First-principles data

ordered Mg<sub>0.125</sub>Zn<sub>0.875</sub>Se (space group F-43m), Al<sub>Zn</sub>, site 24g of an ordered alloy, 4 Se neighbours, ⟨d⟩ = 2.46 Å; r²SCAN; Bader charge of the Al atom in charge state +1 2.25 e
α-AlF<sub>3</sub>(01-12) at its sixfold-coordinated site, top Al atom (originally bonded to 6 F) carrying 1 py (py = pyridine), lateral cell area of 1.92 nm²; r²SCAN+rVV10 (remark: a state may be metastable); Bader charge on Al 2.64 e; net Bader charge of all ligands 0.08 e; outward atomic displacement of Al -0.04 Å; shortest surface bond of the Al atom 1.76 Å; remaining surface coordination of the Al atom, ligands excluded 5
MgZnO2 (space group Pmc21), interstitial Al, an ordered alloy; r²SCAN; Bader charge of the Al atom in charge state +3 2.56 e; Bader charge of the Al atom in charge state +1 2.52 e